First-principles data

Formula	Symmetry	Method	CIE L*	Redness (a*)	CIELAB b*	CIELAB chroma C*
Rh3CuAl4	Pmmm	DFT-r2SCAN	78	2	12	12
tetragonal MgZn$_{4}$Al$_{2}$	I4/mmm	DFT-r2SCAN	93	0.00	0.00	0.00
tetragonal Ni$_{9}$Al$_{2}$Sn	P4/mmm	DFT-r2SCAN	86	-3	7	8
orthorhombic Y$_{2}$Pd$_{5}$Cu$_{5}$	Pmmm	DFT-r2SCAN	83	0.00	2	2